First-principles data

| Formula | Case | Method | Remark | ⁷¹Ga C_Q [MHz] | Quadrupolar asymmetry parameter ηQ |
|---|---|---|---|---|---|
| amorphous-phase InGaZnO4 | Ga atom (bonded to 4 O and 1 H; to 4 O without the defect; 2.10 Å from the defect) at an O vacancy holding one H (charge -1; as H on metal; the missing O was bonded to 2 In and 1 Ga; nearest metals Ga at 2.1 Å, Ga at 2.3 Å, In at 2.6 Å, In at 2.8 Å and In at 3.5 Å) | DFT-r2SCAN | such values missed their lab check; a learned potential made the glass; it may ionize in a larger cell; metals trap two of the electrons, and in HSE06 such forms are almost never as stable as charge +1 | 34.8 | 0.29 |